PBE gives CdSnO2 (space group P4mm) (remark: doubtful: it includes the strain energy of another functional's geometry) an E_form of -0.96 eV per atom.
SevenNet-l3i5 (machine-learned potential) predicts that InGaAlN3 (space group P3m1) (+1.2% uniaxial strain along [11-20]) has a strain energy of 1.155 meV/atom and a uniaxial stress (+ tensile, − compressive) of 2.413 GPa.
CHGNet 0.3.0 (machine-learned potential) gives HfIn (space group Pm-3m) an average volume per atom of 21.6 A^3/atom.
PBEsol gives ordered Ba0.5Sr0.5RuO3 (space group Amm2) (remark: doubtful: it includes the strain energy of another functional's geometry) an E_form of -1.78 eV per atom.